Simulation summary

compound & symmetry & system & functional & remark & result \\
\hline
rubidium thallium oxide RbTlO & C2/m & (010) face, 11.0 Å slab & hybrid DFT (HSE06) & - & electron affinity χ 1.47 eV \\
CdSiAs$_{2}$ & P$\bar{4}$m2 & Al$_{Si}$, 1 of 8 replaced & SevenNet-0 (machine-learned potential) & - & substitutional energy -0.49 eV \\
Ag$_{2}$SiSe$_{3}$ & Cmc2$_{1}$ & - & DFT (r2SCAN) & - & calculated minimum direct band gap 1.245 eV \\
ordered Mg$_{0.5}$Cd$_{0.5}$Te & Pmn2$_{1}$ & - & HISS & - & calculated minimum direct band gap 2.661 eV \\
InGa2P2Sb & Imm2 & (010) surface, 4.1 Å film & r2SCAN+rVV10 & - & calculated bandgap 0.69 eV \\
Sc5ZrAu4 & P4/mmm & (110) surface, 7.0 Å film & DFT (r2SCAN) & - & average distance from each atom to its closest neighbor 2.855 Å; height difference between the highest and lowest nuclei in the film 4.886 Å; minimum interatomic distance 2.787 Å \\
platinum telluride Pt$_{3}$Te$_{8}$ & R$\bar{3}$ & (0001) face, 7.2 Å slab & rVV10 & - & N(E) within ~0.2 eV of E$_{F}$ 0.436 states/eV per atom \\
rubidium palladium fluoride Rb$_{2}$PdF$_{6}$ & Fm$\bar{3}$m & (111) face, 19.8 Å slab & hybrid DFT (HSE06) & - & ionization energy 8.66 eV \\
WMo$_{2}$Se$_{2}$Te$_{4}$ & P$\bar{6}$m2 & Bi$_{Te}$ (site 2 of 2), 1 of 16 replaced & rVV10 & - & substitutional energy 1.27 eV \\
Ca-Ir-Zn compound CaIr$_{2}$Zn$_{4}$ & I4/mmm & (101) face, 12.3 Å slab & r2SCAN+SOC & - & WF 4.80 eV \\
Ti13Nb3 & Amm2 & Hf substituting for Ti (site 1 of 7), 1 in 26 & vdW-DF2 & - & N(E) within ~0.4 eV of E$_{F}$ 1.458 states/eV per atom \\
Ni-Au compound NiAu$_{2}$ & - & (001)-oriented slab, ca. 13 Å thick, outermost gold exchanged for silver & DFT (r2SCAN) & doubtful & WF 4.09 eV \\
MgPtPdAg & Pmmm & - & DFT (r2SCAN) & - & N(E) within ~0.4 eV of E$_{F}$ 0.359 states/eV per atom \\
Ag-Au-Cu-In compound AgAuCu$_{2}$In$_{8}$ & I4/mmm & - & optB86b-vdW & - & N(E) within ~0.4 eV of E$_{F}$ 0.360 states/eV per atom \\
ScFeSi & P4/nmm & Cu substituting for Fe, 1 in 8 & hybrid DFT (HSE06) & - & substitutional energy -0.54 eV \\
lanthanum gallium nitride La$_{2}$GaN$_{3}$ & C2/c & (001) face, 5.9 Å slab & HISS & - & calculated minimum direct band gap 2.788 eV \\